Simulation summary

formula & space group & case & method & result \\
\hline
GeB$_{2}$ZrS$_{3}$O$_{3}$ & P1, no. 1 & - & r2SCAN & volume per atom 17.5 Å3/atom \\
SrAuF$_{5}$ & P$\bar{1}$, no. 2 & - & PBEsol & bulk elastic modulus 21 GPa \\
Ba$_{2}$AuP & Fm$\bar{3}$m, no. 225 & - & PET-MAD-S 1.6 (machine-learned potential) & bulk elastic modulus 42 GPa \\
Zr2NbMo5 & C2/m & on the lattice of Ti2NbMo5 & HSE06 & density of states N(E) averaged over approximately E$_{F}$ ± 0.2 eV 0.704 states/eV per atom \\
BeAg2Br4 & I-42m & - & M06-SX & theoretical minimum direct band gap 3.888 eV \\
NbZnPt$_{2}$ & P4/mmm, no. 123 & - & MS-B86bl & density of states N(E) averaged over approximately E$_{F}$ ± 0.2 eV 0.695 states/eV per atom; mean Fermi speed 3.573 10⁵ m/s \\
AlSn$_{3}$C$_{3}$N & Pm, no. 6 & - & PBEsol & hole eff. mass (directional harmonic avg.) 0.319 m_e; Voigt–Reuss–Hill shear modulus 89.41 GPa; isotropic Young's modulus in the Voigt–Reuss–Hill (VRH) scheme 222.5 GPa; Hill-averaged Poisson ratio 0.244; hardness (Vickers, empirical estimate) 13.50 GPa \\
KGaGeSe$_{4}$ & I$\bar{4}$, no. 82 & - & PBEsol & volume per atom 29.2 Å3/atom \\